Mg4Ag3 (R-3), neutral Mg vacancy (next to 6 Ag and 8 Mg), 28-atom cell | OFR2 | average DOS within approximately ±0.4 eV of the Fermi level 0.321 states/eV per atom
Ni4CuAuAl10 (C2) | DFT (r2SCAN) | cell volume per atom 13.5 Å³/atom